DFT-PBEsol gives Fe3Mn6GeSi2 (P-3m1, trigonal) (-2.25% biaxial strain parallel to (0001), zero out-of-plane strain) a total magnetic moment per atom of 0.54 Bohr magnetons per atom.